{"compound": "Ti3O4", "space_group": "I4/mmm, tetragonal", "system": "compare: mixture", "method": "RPBE against the same mixture", "ΔE_RPBE vs. competing-phase mixture [meV per atom]": 39}
{"compound": "K3Ta(O2)4", "space_group": "I-42m", "system": "compare: mixture", "method": "RPBE against the same mixture", "ΔE_RPBE vs. competing-phase mixture [meV per atom]": 95}
{"compound": "KBSe2", "space_group": "Fddd", "system": "compare: mixture", "method": "RPBE against the same mixture", "ΔE_RPBE vs. competing-phase mixture [meV per atom]": 47}
{"compound": "NaLiMg2Cl6", "space_group": "R3", "system": "compare: mixture", "method": "RPBE against the same mixture", "ΔE_RPBE vs. competing-phase mixture [meV per atom]": 52}